First-principles data

- chlorinated α-Al2O3(0001) surface with 5.1 nm⁻² terminal Cl and 5.1 nm⁻² bridging OH, C atom (in C9H21O3Ti; bonded to H, O and 2 C; one of 3 alike) of the adsorbed product of the step O-H* + Ti(OiPr)4 → O-Ti(OiPr)3* + iPrOH, surface coverage 0.73 nm⁻²: PBEsol ΔSCF on r2SCAN+rVV10 geometries (remark: not checked against measurements; the product may have lower forms) core-level C 1s binding-energy shift (relative to C bonded to H, O and 2 C in gaseous Ti(OiPr)4) 1.22 eV
- (101) surface of α-cristobalite SiO2 with a single-silanol density of 4.9 nm⁻², C atom (in C9H24N3Zr; bonded to 3 H and N; 3.9 Å above the adsorbate-free surface's top heavy atom; one of 2 alike) of the adsorbed product of the step O-H* + Zr(NEtMe)4 → O-Zr(NEtMe)3* + HNEtMe, surface coverage 0.61 nm⁻²: HSE06 ΔSCF on r2SCAN+rVV10 geometries (remark: not checked against measurements; the product may have lower forms) core-level C 1s binding-energy shift (relative to C bonded to 3 H and N in gaseous Zr(NEtMe)4, a mean over 4 such atoms) -0.13 eV
- hydroxylated monoclinic HfO2(-111), with 2.3 terminal OH and 2.3 bridging OH per nm², C atom (bonded to O and S, and to O of the surface) of intact adsorbed COS, coverage 0.76 per nm²: PBEsol ΔSCF on r2SCAN+rVV10 geometries (remark: not checked against measurements; at best metastable, as a reacted form is lower; less sure, as electrons probably drifted into a level that the hole pulls down) core-level C 1s binding-energy shift (relative to C bonded to O and S in gaseous COS) -1.58 eV
- β-Si3N4(0001) with 6.0 NH2 and 6.0 NH per nm², C atom (in a molecule with no bond to the surface; bonded to O and 3 C; C-O 1.42 Å, C-C 1.53 Å) of intact adsorbed Hf(OtBu)4, coverage 0.67 per nm²: HSE06 ΔSCF on r2SCAN+rVV10 geometries (remark: not checked against measurements) core-level C 1s binding-energy shift (relative to C bonded to O and 3 C in gaseous Hf(OtBu)4) -0.08 eV